Calculated properties

Cd2Pb4S3Se3 [C2/m] (+1.5% uniaxial strain along [010]) was studied in r2SCAN meta-GGA, where its V/N equals 26.0 A^3/atom.

Ba2CuLiO4 [P4/mmm] was studied in DFT (PBEsol) (remark: doubtful), where its direction-averaged optical dielectric constant equals 5.663 and its n∞ (orientational average) equals 2.380.

Ge5Si [P-4m2] was studied in DFT (PBEsol), where its frequency of the lowest Γ-point optical mode (negative values denote imaginary frequencies) equals 56.21 cm^-1, its Tr(κL)/3 at 300 K equals 33.34 W/(m·K), its κ_lat ⊥ c at 300 K equals 38.53 W/(m·K), its c-axis phonon thermal conductivity κph at T = 300 K equals 22.97 W/(m·K) and its isotropic average of the lattice thermal conductivity tensor at 300 K in the absence of isotopic disorder equals 36.90 W/(m·K).

BaIrO6Sn [P312] was studied in r2SCAN meta-GGA (remark: not the ground state), where its formation energy from the elements equals -1.68 eV per atom.

AgAl2CuTe4 [I-4] (+3% biaxial strain in the (100) plane, other dimensions held) was studied in evGW0@r2SCAN, where its calculated band gap Eg equals 1.77 eV.

Within DFT-LDA, N3V2Zr [P4/mmm] is found to have a net magnetization of 0.03 μB/atom.

AlGaN4Sc2 [I-4] (+1.6% biaxial strain in the (001) plane) was studied in DFT (PBEsol), where its V/N equals 12.5 A^3/atom.

Within optPBE-vdW, Cd3HgSe3Te3Zn2 [Cm] is found to have a formation energy from the elements of -0.45 eV per atom.